DFT results

Compound & Space group & Functional & Result \\
\hline
ZrTaNb14 & #65 & r2SCAN meta-GGA & computed band-gap energy 0.00 eV \\
C9H12BrNO3S & #2 & r²SCAN+rVV10 & closest C–H contact distance 1.08 Å; shortest C–C distance 1.33 Å; closest C–O contact distance 1.44 Å; closest O–S contact distance 1.44 Å; closest C–N contact distance 1.47 Å; closest C–Br contact distance 1.97 Å \\
Ca2Ag3Zn2 & #12 & r2SCAN meta-GGA & bulk modulus B 56 GPa \\
orthorhombic Ba2SiO4 & Pnma & r2SCAN meta-GGA & electron effective mass m* 0.75 mₑ \\